[rev-vdW-DF2] Sc5As2Se2 (Cmce), Lu_Sc defect (next to 4 As and 2 Se), 1-in-20 replacement: density of states within about 0.4 eV of the Fermi energy = 0.783 states/eV per atom
[LDA] ZrAuAl2 (Cmcm): density of states within about 0.2 eV of the Fermi energy = 0.648 states/eV per atom
[HSE06+D3(BJ)] 2H-TaSe2 (P63/mmc), C_Se defect, 1-in-16 replacement: ΔE_sub = 2.83 eV
[GGA-PBEsol] CoPd2(100) (C2/m), 14.5 Å thick: E_surf = 2.09 J/m2
[HSE] C40 CrSi2, Hf_Cr defect, 1-in-9 replacement: theoretical largest gap near EF = 0.360 eV; vs lab value: undoped CrSi2 (P6222): band gap = 0.34 eV (300 K, bulk sample)
[HSE] Rb2CdZn2O4 (C2/m), H_i⁰ defect, supercell size: 36 atoms, reference: pure elements (remark: doubtful: it includes the strain energy of another functional's geometry): formation enthalpy = 0.99 eV
[GGA-PBEsol] CrWCN(11-20) (P3m1), 5.6 Å thick: E_vac − EF = 4.70 eV
[r²SCAN] Ta2MoSi2 (P4/mbm): cell parameter a = 6.548 angstrom, unit-cell edge length c = 3.540 angstrom, crystal density = 11.24 g/cm3, mean nearest-neighbour (NN) spacing = 2.506 angstrom, minimum distance between any two atoms = 2.414 angstrom